DFT results

trigonal AuAg₂In (P3m1) by GGA-PBE -> min. optical phonon freq. at Γ (imag. as negative) 41.50 cm^-1
hcp Rh by PET-MAD-S 1.6 (machine-learned potential) -> min. optical phonon freq. at Γ (imag. as negative) 133.2 cm^-1
PdAu2Sn2Sb (P-4m2) by PET-MAD-S 1.6 (machine-learned potential) -> min. optical phonon freq. at Γ (imag. as negative) -31.30 cm^-1
tetragonal Ba₂ZrPbO₆ (P4/mmm), (001) biaxial strain, ε = -1.2% by GGA-PBEsol -> min. optical phonon freq. at Γ (imag. as negative) 73.37 cm^-1
B3PAsSb (P3m1) by PET-OMat-S (machine-learned potential) -> min. optical phonon freq. at Γ (imag. as negative) 102.8 cm^-1
cubic Sr₂TiPbO₆ (Fm3̄m) by MACE-MPA-0+D3(BJ) (machine-learned potential) -> min. optical phonon freq. at Γ (imag. as negative) -174.0 cm^-1
trigonal Cd₅HgSe₆ (P3m1) by GGA-PBEsol -> min. optical phonon freq. at Γ (imag. as negative) 18.19 cm^-1
rutile MnF2 (P42/mnm) by PW91 (remark: not the ground state) -> min. optical phonon freq. at Γ (imag. as negative) -55.04 cm^-1
ThPd2Si2 (I4/mmm), +2.4% biaxial strain in the (001) plane by r2SCAN meta-GGA -> min. optical phonon freq. at Γ (imag. as negative) 88.34 cm^-1
orthorhombic Pt₃Ga₃BC (Amm2) by PET-OMat-S (machine-learned potential) -> min. optical phonon freq. at Γ (imag. as negative) -39.71 cm^-1
monoclinic Y₂ZrSiO₇ (Cm) by MACE-MPA-0 (machine-learned potential) -> min. optical phonon freq. at Γ (imag. as negative) 94.00 cm^-1
RuIr (P4/mmm) by GGA-PBE -> min. optical phonon freq. at Γ (imag. as negative) 147.3 cm^-1